Calculated properties

We ran r²SCAN on PtRuO$_{4}$ in I4$_{1}$md, tetragonal and found that its conduction-band effective mass parallel to the ab plane is 0.81 m₀ and its m$_{e}$*[001] is 1.4 m₀.
When GaCrSe$_{3}$ in Pnma, orthorhombic is calculated with r²SCAN, the occupied Se 4p band center relative to the valence band maximum is -2.46 eV.